Simulation summary

r2SCAN run on Cu3Au-type Rh3Hf finished: magnetic moment = 0.00 μB/atom
r²SCAN+D4 run on orthorhombic N4O9 in Amm2 finished: magnetic moment = 0.00 μB/atom
r²SCAN+rVV10 run on trigonal Mg2SrSb2 in P-3m1 finished: magnetic moment = 0.00 μB/atom
r²SCAN+rVV10 run on tetragonal AuSmAs2 in P4/nmm (remark: 4f moments left out) finished: magnetic moment = 0.00 μB/atom
HSE06 run on orthorhombic BiK2CsF6 in Pmmm finished: magnetic moment = 0.00 μB/atom
PBE0 run on cubic CaOHF in P213 finished: magnetic moment = 0.00 μB/atom
r2SCAN run on cubic GaNiSi in F-43m finished: magnetic moment = 0.00 μB/atom
rev-vdW-DF2 run on Zr2Te3Br in P3m1 finished: magnetic moment = 0.00 μB/atom
r2SCAN run on Mg2Au in Pnma finished: magnetic moment = 0.00 μB/atom
r2SCAN run on NaBC4O8 in I-42m finished: magnetic moment = 0.00 μB/atom
PBE run on Hf4Zr4N in P3m1 finished: magnetic moment = 0.00 μB/atom
LDA run on CsCl-type AuLu finished: magnetic moment = 0.00 μB/atom
r2SCAN run on YScAu2Si2 in P-6m2 finished: magnetic moment = 0.00 μB/atom
r²SCAN+rVV10 run on monoclinic VHgO3 in P21/c finished: magnetic moment = 0.00 μB/atom
r2SCAN run on ThNi2P2 in Pnma finished: magnetic moment = 0.00 μB/atom
r2SCAN run on Zr6ReBi2 in P-62m (remark: the magnetic order is undecided) finished: magnetic moment = 0.06 μB/atom
r2SCAN run on cubic Ru2TaTb in Fm-3m (remark: 4f moments left out) finished: magnetic moment = 0.00 μB/atom
HSE06 run on monoclinic ScCuTe2 in P21/m finished: magnetic moment = 0.00 μB/atom
r2SCAN run on PrPdCd4 in Cmcm (remark: 4f moments left out) finished: magnetic moment = 0.00 μB/atom
r2SCAN run on K3SrGa in P-3m1 finished: magnetic moment = 0.00 μB/atom
r2SCAN run on tetragonal Ga2Be2Cu2Co3 in I4/mmm finished: magnetic moment = 0.00 μB/atom
r2SCAN run on orthorhombic InLaSiS4 in Pna21 finished: magnetic moment = 0.00 μB/atom
r²SCAN+rVV10 run on rhombohedral Hf2TlN3 in R-3m finished: magnetic moment = 0.00 μB/atom
r²SCAN+rVV10 run on orthorhombic PdO2 in Pnnm finished: magnetic moment = 0.00 μB/atom